Calculated properties

Formula & System & Functional & Maximum F–Si–F valence angle [°] \\
\hline
gaseous SiCpF3⁺ & doublet, cation of: (cyclopentadienyl)trifluorosilane & ωB97X-D3(BJ) & 112 \\